According to r2SCAN+rVV10, tBuCOOH adsorbed on bare monoclinic WO3(001) (coverage 0.92 per nm², intact) has a shortest bond from adsorbate O to surface W of 2.20 Å, a shortest hydrogen bond (O-H···O, from the adsorbate's H to the acceptor) of 1.60 Å, a largest change in C-O bond length on adsorption of -0.056 Å, a largest change in O-H bond length on adsorption of 0.033 Å and a largest change in C-C bond length on adsorption of -0.011 Å.